{"formula": "α-quartz SiO2", "sg": "P3221", "case": "B on Si's site next to Ga on Si's site, charge -1, spin 1/2, about C1 symmetry, nucleus: O with 1 B at 1.44 Å and 1 Si at 1.60 Å, 2.31 Å from the atom with the most spin", "xc": "hybrid DFT (HSE06)", "a_iso(¹⁷O) [MHz]": -3.65, "axial component of the ¹⁷O hyperfine tensor, (A∥ − A_iso)/2 [MHz]": -11.8, "electric quadrupole interaction constant eQV_zz/h of O-17 [MHz]": -6.01, "EFG asymmetry parameter η": 0.43, "site spin magnetisation (Voronoi-cell integration) [electrons]": 0.063, "s-projected spin magnetization within the atom's PAW sphere [electrons]": 0.001}
{"formula": "monoclinic HfO2", "case": "Au interstitial, charge +2, spin 1/2, about Ci symmetry, nucleus: O with 3 Hf at 2.02 to 2.12 Å, 4.69 Å from the atom with the most spin, mean of 2 alike", "xc": "PBEsol on HSE06 geometries", "remark": "this charge is never the stable one", "a_iso(¹⁷O) [MHz]": -1.54, "axial component of the ¹⁷O hyperfine tensor, (A∥ − A_iso)/2 [MHz]": -1.11, "electric quadrupole interaction constant eQV_zz/h of O-17 [MHz]": -0.64, "site spin magnetisation (Voronoi-cell integration) [electrons]": 0.007}
{"formula": "α-Al2O3", "sg": "R-3c", "case": "Ge on Al's site next to a vacancy of O, charge 0, spin 1/2, about C1 symmetry, nucleus: O with 4 Al at 1.86 to 1.99 Å, 3.82 Å from the atom with the most spin", "xc": "r2SCAN on HSE06 geometries", "remark": "in a test radical the isotropic part was over 25% off the all-electron value", "a_iso(¹⁷O) [MHz]": -34.6, "axial component of the ¹⁷O hyperfine tensor, (A∥ − A_iso)/2 [MHz]": -3.90}
{"formula": "InGaZnO4", "sg": "P2/m", "case": "W on In's site next to a vacancy of Ga, Ga and Zn ordered in rows, charge +2, spin 1, on the In site with 6 O at a mean 2.19 Å, about C1 symmetry, nucleus: O with 1 Ga at 1.88 Å and 1 Zn at 1.98 Å, 3.6 Å from the atom with the most spin", "xc": "DD-PBE0 on HSE06 geometries", "a_iso(¹⁷O) [MHz]": -23.2, "axial component of the ¹⁷O hyperfine tensor, (A∥ − A_iso)/2 [MHz]": -62.1, "electric quadrupole interaction constant eQV_zz/h of O-17 [MHz]": -13.8, "site spin magnetisation (Voronoi-cell integration) [electrons]": 0.830}
{"formula": "wurtzite ZnO", "sg": "P63mc", "case": "Ag on Zn's site, charge 0, spin 1/2, about C3v symmetry, nucleus: O with 4 Zn at 1.97 Å, 4.96 Å from the atom with the most spin, mean of 3 alike", "xc": "PBEsol on HSE06 geometries", "a_iso(¹⁷O) [MHz]": -2.45, "axial component of the ¹⁷O hyperfine tensor, (A∥ − A_iso)/2 [MHz]": -2.42, "electric quadrupole interaction constant eQV_zz/h of O-17 [MHz]": -0.18, "site spin magnetisation (Voronoi-cell integration) [electrons]": 0.015}
{"formula": "beta-Ga2O3", "case": "P incorporated on the O sublattice, charge +2, spin 1/2, on the O site with 3 Ga at a mean 1.91 Å, about C1 symmetry, nucleus: O with 1 P at 1.64 Å and 2 Ga at 1.95 to 2.23 Å, 1.64 Å from the atom with the most spin", "xc": "r2SCAN on HSE06 geometries", "remark": "this charge is never the stable one; in a test radical the isotropic part was over 25% off the all-electron value", "a_iso(¹⁷O) [MHz]": -17.5, "axial component of the ¹⁷O hyperfine tensor, (A∥ − A_iso)/2 [MHz]": -15.5}
{"formula": "m-ZrO2", "case": "vacant O site, charge +1, spin 1/2, on the O site with 3 Zr at a mean 2.09 Å, about C1 symmetry, nucleus: O with 3 Zr at 2.06 to 2.12 Å, 3.63 Å from the atom with the most spin", "xc": "r2SCAN on HSE06 geometries", "remark": "in a test radical the isotropic part was over 25% off the all-electron value", "a_iso(¹⁷O) [MHz]": -9.78, "axial component of the ¹⁷O hyperfine tensor, (A∥ − A_iso)/2 [MHz]": -3.03}
{"formula": "rutile TiO2", "case": "Fe incorporated on the Ti sublattice, charge +2, spin 2, about Cs symmetry, nucleus: O with 1 Fe at 1.90 Å and 2 Ti at 1.95 to 2.00 Å, 1.9 Å from the atom with the most spin, mean of 2 alike", "xc": "r2SCAN on HSE06 geometries", "remark": "in a test radical the isotropic part was over 25% off the all-electron value", "a_iso(¹⁷O) [MHz]": -3.38, "axial component of the ¹⁷O hyperfine tensor, (A∥ − A_iso)/2 [MHz]": 2.95}
{"formula": "bixbyite In2O3", "case": "Ni incorporated on the In sublattice, charge -1, spin 1, on the In site with 6 O at a mean 2.18 Å, about S6 symmetry, nucleus: O with 4 In at 2.13 to 2.23 Å, 4.55 Å from the atom with the most spin, mean of 6 alike", "xc": "PBEsol on HSE06 geometries", "a_iso(¹⁷O) [MHz]": 0.42, "axial component of the ¹⁷O hyperfine tensor, (A∥ − A_iso)/2 [MHz]": -0.39, "electric quadrupole interaction constant eQV_zz/h of O-17 [MHz]": 1.40, "site spin magnetisation (Voronoi-cell integration) [electrons]": 0.004}
{"formula": "hafnon (HfSiO4)", "case": "H interstitial, charge 0, spin 1/2, about C2 symmetry, nucleus: O with 1 Si at 1.64 Å and 2 Hf at 2.14 to 2.21 Å, 2.04 Å from the atom with the most spin, mean of 2 alike", "xc": "DD-PBE0 on HSE06 geometries", "remark": "this charge is never the stable one", "a_iso(¹⁷O) [MHz]": -42.1, "axial component of the ¹⁷O hyperfine tensor, (A∥ − A_iso)/2 [MHz]": -10.9, "site spin magnetisation (Voronoi-cell integration) [electrons]": 0.061}
{"formula": "MgO", "sg": "Fm-3m, No. 225", "case": "vacant Mg site adjacent to a H interstitial, charge 0, spin 1/2, about C4v symmetry, nucleus: O with 5 Mg at 2.02 to 2.06 Å, 3.05 Å from the atom with the most spin, mean of 4 alike", "xc": "DD-PBE0 on HSE06 geometries", "remark": "HSE06, which gave the structure, may spread the hole too far", "a_iso(¹⁷O) [MHz]": -2.79, "axial component of the ¹⁷O hyperfine tensor, (A∥ − A_iso)/2 [MHz]": -3.62, "electric quadrupole interaction constant eQV_zz/h of O-17 [MHz]": 0.82, "site spin magnetisation (Voronoi-cell integration) [electrons]": 0.019}
{"formula": "HfZrO4", "sg": "Pc, No. 7", "case": "Cu incorporated on the Hf sublattice, polar orthorhombic phase, Hf and Zr in alternate (001) planes, charge -2, spin 1/2, about C1 symmetry, nucleus: O with 2 Zr at 1.95 to 2.05 Å and 1 Cu at 2.21 Å, 2.21 Å from the atom with the most spin", "xc": "hybrid DFT (HSE06)", "a_iso(¹⁷O) [MHz]": 2.19, "axial component of the ¹⁷O hyperfine tensor, (A∥ − A_iso)/2 [MHz]": -0.65, "site spin magnetisation (Voronoi-cell integration) [electrons]": -0.003, "spin-up minus spin-down p occupation in the atom's PAW sphere [electrons]": -0.001}